Compound	Symmetry	System	Method	Remark	Result
C3H11AlOSi	C2/c	holes	HSE06 + spin-orbit coupling	The holes are so heavy that they may hop rather than move in bands, which the calculation assumes	Seebeck coefficient at 600 K (doping 1e+18 per cm³) 760 μV/K; Seebeck coefficient at 600 K (doping 1e+19 per cm³) 562 μV/K; Seebeck coefficient at 600 K (doping 1e+20 per cm³) 363 μV/K; Seebeck coefficient at 600 K (doping 1e+21 per cm³) 161 μV/K
CaSc₂O₄	Pnma, no. 62	-	DFT (r2SCAN)	-	isochoric specific heat at 298 K 0.703 J/(g K)
BaY₂O₄	Pnma, no. 62	-	DFT (r2SCAN)	-	thermal pressure at 300 K (a) 3.5 MPa/K; thermal pressure at 300 K (b) 3.7 MPa/K; thermal pressure at 300 K (c) 3.3 MPa/K
Zn₃In₂Te₆	R3, no. 146	-	r2SCAN+rVV10	-	theoretical band gap 1.21 eV
Hf₆NiGa₂	P6̄2m, no. 189	-	PBEsol + spin-orbit coupling	-	plasma energy 3.8 eV; root mean square Fermi speed 0.34 ×10⁶ m/s; coupling weighted logarithmic mean phonon energy 8.9 meV; coupling weighted root mean square phonon energy 12 meV; lambda times mean square phonon energy 100 meV²; phonon energy below which half of lambda lies 8.5 meV
CaMg₂As₂	P3̄m1, no. 164	mobile electrons	HSE06 + spin-orbit coupling	-	Seebeck coefficient at 600 K (doping 1e+18 per cm³) -633 μV/K; Seebeck coefficient at 600 K (doping 1e+19 per cm³) -435 μV/K; Seebeck coefficient at 600 K (doping 1e+20 per cm³) -240 μV/K; Seebeck coefficient at 600 K (doping 1e+21 per cm³) -76 μV/K
Ag₂CdSiTeSe₃	Cm, no. 8	-	r2SCAN+rVV10	-	theoretical least direct gap 0.73 eV; theoretical band gap with spin-orbit coupling 0.66 eV
GaSiTe	R3̄m, no. 166	calculated at 300 K	r2SCAN+rVV10	-	median speed (heat carriers along the worst direction) 0.65 km/s; median lifetime (heat carriers along the worst direction) 99 ps
botallackite (Cu₂(OH)₃Cl)	-	-	r2SCAN+rVV10	-	rms displacement along one axis at 0 K (Cu) 0.045 Å; rms displacement along one axis at 0 K (O) 0.059 Å; rms displacement along one axis at 0 K (H) 0.135 Å; rms displacement along one axis at 0 K (Cl) 0.063 Å
B19 TiAu	Pmma	-	DFT (r2SCAN)	-	rms displacement along one axis at 0 K (Ti) 0.045 Å; rms displacement along one axis at 0 K (Au) 0.032 Å
half-Heusler DyNiSb	-	-	DFT (r2SCAN)	-	rms displacement along one axis at 0 K (Dy) 0.031 Å; rms displacement along one axis at 0 K (Ni) 0.044 Å; rms displacement along one axis at 0 K (Sb) 0.033 Å
BaSrMgBi₂	Cmc2₁, no. 36	-	r2SCAN+rVV10 and r2SCAN	signs depend on the cell's orientation	piezoelectric strain coefficient (d15) 2.9 pC/N; piezoelectric strain coefficient (d24) 14.3 pC/N; piezoelectric strain coefficient (d31) 3.2 pC/N; piezoelectric strain coefficient (d32) 19.1 pC/N; piezoelectric strain coefficient (d33) -33.9 pC/N
Y4TiSi2O9F6	Cmcm	-	DFT (r2SCAN)	-	rms displacement at 298 K (Y, a) 0.066 Å; rms displacement at 298 K (Y, b) 0.065 Å; rms displacement at 298 K (Y, c) 0.069 Å; rms displacement at 298 K (Ti, a) 0.065 Å; rms displacement at 298 K (Ti, b) 0.069 Å; rms displacement at 298 K (Ti, c) 0.058 Å
Y2MnCrO6	P21/c	-	r2SCAN+U and HSE06	-	electronic permittivity 4.82; ionic permittivity 11.6; refractive index 2.20; birefringence 0.088; reflectance below the gap 0.140; electronic polarisability 14.9 Å³ per formula unit
MgAuF₅	P1̄, no. 2	calculated at 300 K	DFT (r2SCAN)	-	lattice thermal conductivity within one 100 nm grain (a) 4.3 W/(m K); lattice thermal conductivity within one 100 nm grain (b) 3.7 W/(m K); lattice thermal conductivity within one 100 nm grain (c) 3.8 W/(m K)
Cu3TaSe2S2	Cmm2	holes	r2SCAN + spin-orbit coupling	-	highest power factor over relaxation time (300 K) 14 ×10¹⁰ W/(m K² s); highest power factor over relaxation time (600 K) 37 ×10¹⁰ W/(m K² s); highest power factor over relaxation time (900 K) 54 ×10¹⁰ W/(m K² s)
rock-salt CaS	-	S(2p) photoemission peak, reference: 2H-TaS2, in space group 194	DFT (r2SCAN)	-	binding energy from the valence band top 159.94 eV; binding energy shift -0.87 eV; initial state part of the shift -1.90 eV; screening part of the shift 1.03 eV
BaPdS2	Cmcm	-	r2SCAN + spin-orbit coupling	The undoped crystal's own electrons and holes change the coefficient by 10 μV/K or more up to 10¹⁸ per cm³ at 300 K, up to 10¹⁹ at 600 K and up to 10²⁰ at 900 K, and the second set's often at heavier doping and lower temperature too. Those values, of which some even have their sign reversed, hang on the gap, and on giving electrons and holes the same relaxation time. r2SCAN usually makes a gap too narrow. HSE06 gives these bands a gap of 1.19 eV	undoped conductivity over relaxation time (a, 300 K) 0.0041 ×10¹⁸ per Ω m s; undoped conductivity over relaxation time (a, 600 K) 0.24 ×10¹⁸ per Ω m s; undoped conductivity over relaxation time (a, 900 K) 1.3 ×10¹⁸ per Ω m s; undoped conductivity over relaxation time (b, 300 K) 0.0030 ×10¹⁸ per Ω m s; undoped conductivity over relaxation time (b, 600 K) 0.16 ×10¹⁸ per Ω m s; undoped conductivity over relaxation time (b, 900 K) 0.67 ×10¹⁸ per Ω m s
V₃B₄	Immm, no. 71	-	DFT (r2SCAN)	-	rms displacement at 298 K (V, a) 0.046 Å; rms displacement at 298 K (V, b) 0.046 Å; rms displacement at 298 K (V, c) 0.045 Å; rms displacement at 298 K (B, a) 0.054 Å; rms displacement at 298 K (B, b) 0.060 Å; rms displacement at 298 K (B, c) 0.056 Å
AgCuCdSiSe4	I-4	-	r2SCAN + spin-orbit coupling	The undoped crystal's own electrons and holes change the coefficient by 10 μV/K or more up to 10¹⁸ per cm³ at 600 K and up to 10¹⁹ at 900 K, and the second set's often at heavier doping and lower temperature too. Those values, of which some even have their sign reversed, hang on the gap, and on giving electrons and holes the same relaxation time. r2SCAN usually makes a gap too narrow. HSE06 gives these bands a gap of 1.32 eV	undoped Seebeck coefficient (600 K) -410 μV/K; undoped Seebeck coefficient (900 K) -272 μV/K
SrZnCl₄	I4₁/a, no. 88	free holes	HSE06 + spin-orbit coupling	-	Seebeck coefficient at 300 K (doping 1e+18 per cm³) 683 μV/K; Seebeck coefficient at 300 K (doping 1e+19 per cm³) 486 μV/K; Seebeck coefficient at 300 K (doping 1e+20 per cm³) 295 μV/K; Seebeck coefficient at 300 K (doping 1e+21 per cm³) 130 μV/K
Cd4Te3Se	P-43m	-	r2SCAN+rVV10	-	mean on site force constant (Cd) 79 N/m; mean on site force constant (Te) 108 N/m; mean on site force constant (Se) 105 N/m
CuV₂F₁₂	P1̄, no. 2	-	r2SCAN+rVV10 and HSE06	-	strongest infrared line 717 cm-1; strongest infrared line's intensity 1133 km/mol; total infrared intensity 6353 km/mol; highest polar longitudinal frequency 830 cm-1
CaY₄S₇	Cm, no. 8	-	DFT (r2SCAN)	signs depend on the cell's orientation	Pockels coefficient (r13) -2.89 pm/V; Pockels coefficient (r33) 2.74 pm/V; Pockels coefficient (r53) -2.44 pm/V; Pockels coefficient (r23) 1.53 pm/V; Pockels coefficient (r51) -1.48 pm/V; Pockels coefficient (r11) -1.32 pm/V
SrN₂	I4/mmm, no. 139	-	DFT (r2SCAN)	-	compliances at 0 K (S11 + S12) 6.17 1/TPa; compliances at 0 K (S13) -0.42 1/TPa; compliances at 0 K (S33) 3.80 1/TPa
half-Heusler HfIrBi	-	-	r2SCAN + spin-orbit coupling	The undoped crystal's own electrons and holes change the coefficient by 10 μV/K or more up to 10¹⁹ per cm³ at 300 K, up to 10²⁰ at 600 K and up to 10²⁰ at 900 K, and the second set's often at heavier doping and lower temperature too. Those values, of which some even have their sign reversed, hang on the gap, and on giving electrons and holes the same relaxation time. HSE06 gives these bands no gap	undoped conductivity over relaxation time (300 K) 0.78 ×10¹⁸ per Ω m s; undoped conductivity over relaxation time (600 K) 2.1 ×10¹⁸ per Ω m s; undoped conductivity over relaxation time (900 K) 3.8 ×10¹⁸ per Ω m s
Ba₂AsP	Cm, no. 8	calculated at 300 K	r2SCAN+rVV10	-	lattice thermal conductivity (a) 3.2 W/(m K); lattice thermal conductivity (b) 3.1 W/(m K); lattice thermal conductivity (c) 2.1 W/(m K)
Sr₃WO₆	C2/m, no. 12	mobile electrons	HSE06 + spin-orbit coupling	-	Seebeck coefficient at 900 K (doping 1e+18 per cm³) -735 μV/K; Seebeck coefficient at 900 K (doping 1e+19 per cm³) -537 μV/K; Seebeck coefficient at 900 K (doping 1e+20 per cm³) -342 μV/K; Seebeck coefficient at 900 K (doping 1e+21 per cm³) -163 μV/K
Sr8PtSi2O14	C2	-	DFT (r2SCAN)	-	strongest Raman line 493 cm-1; strongest Raman line percent of area 17; strongest Raman line efficiency 69 ×10⁻⁹ per cm per sr; total Raman efficiency 400 ×10⁻⁹ per cm per sr; mean electronic permittivity 3.49
YGaS3	Ama2	-	r2SCAN+rVV10	without LO-TO splitting	highest zone-center phonon 387 cm⁻¹
As2Se2S	C2/m	-	r2SCAN+rVV10	-	percent change of axes for 1 percent of volume (a) 0.48; percent change of axes for 1 percent of volume (b) 0.03; percent change of axes for 1 percent of volume (c) 0.45
CuV₅O₁₂	C2, no. 5	-	PBEsol+U	-	highest polar longitudinal frequency 927 cm-1